Computed values

| crystal | theory | remark | result | measured |
|---|---|---|---|---|
| film of MnB on Si(110) | r²SCAN with HSE06 band edges | this method failed its lab check | n-type Schottky barrier height 0.54 eV; p-type Schottky barrier height 0.58 eV | - |
| V(110)/Sr-terminated SrHfO$_{3}$(010) | r²SCAN+rVV10 with HSE06 band edges | - | n-type Schottky barrier height 1.29 eV | - |
| ScSi on AlAs(110) | r²SCAN with HSE06 band edges | this method failed a lab check: a barrier's change between two contacts on one III–V crystal; this method failed a lab check: a barrier's change between two nitrides or other such compounds on Si or Ge | n-type Schottky barrier height 0.77 eV; p-type Schottky barrier height 1.23 eV | - |
| YIr2 on Ge(111) | r²SCAN with HSE06 band edges | this method failed its lab check | n-type Schottky barrier height 0.39 eV; p-type Schottky barrier height 0.27 eV | - |
| film of P6/mmm SrPd$_{5}$(0001) on P6$_{3}$/mmc Na$_{3}$Sb(0001) | r²SCAN+rVV10 with HSE06 band edges | this method failed a lab check: a barrier's change between two metals on one substrate | n-type Schottky barrier height -0.24 eV; p-type Schottky barrier height 1.13 eV | - |
| Nb3Ir on α-Ga2O3(11-20) | r²SCAN with HSE06 band edges | this method failed its lab check | n-type Schottky barrier height 0.62 eV; p-type Schottky barrier height 4.01 eV | - |
| film of ZrNi$_{2}$Si$_{2}$ on diamond(110) | r²SCAN with HSE06 band edges | this method failed its lab check | n-type Schottky barrier height 4.29 eV; p-type Schottky barrier height 1.00 eV | - |
| Nb3Ga on 6H-SiC(0001) | r²SCAN with HSE06 band edges | this method failed its lab check | n-type Schottky barrier height 0.73 eV; p-type Schottky barrier height 2.18 eV | - |
| Cr(110)–monolayer MoSi$_{2}$N$_{4}$ interface | r²SCAN+rVV10 with HSE06 band edges | this method failed a lab check: a barrier's change between two contacts, against spectra | n-type Schottky barrier height 0.013 eV; p-type Schottky barrier height 2.364 eV | - |
| amorphous Ga$_{2}$O$_{3}$ in contact with Ge | r²SCAN with hybrid band edges | a learned potential made the glass; this method failed its lab check | conduction band offset of Ga$_{2}$O$_{3}$ with respect to Ge 0.398 eV; valence band offset of Ge with respect to Ga$_{2}$O$_{3}$ 3.67 eV | - |
| film of Fd$\bar{3}$m YRh$_{2}$(100) on Pnma CaSnO$_{3}$(100) | r²SCAN+rVV10 with HSE06 band edges | this method failed a lab check: a barrier's change between two metals on one substrate | n-type Schottky barrier height 0.76 eV; p-type Schottky barrier height 3.45 eV | - |
| film of Pm$\bar{3}$n W(100) on P6$_{3}$mc ZnO(10$\bar{1}$0) | r²SCAN+rVV10 with HSE06 band edges | this method failed a lab check: a barrier's change between two metals on one substrate | n-type Schottky barrier height 0.07 eV; p-type Schottky barrier height 2.45 eV | W on ZnO: Schottky barrier for electrons 0.49 eV ((0001) face, UV ozone cleaned, air exposed; ideality factor 3.2, I-V) |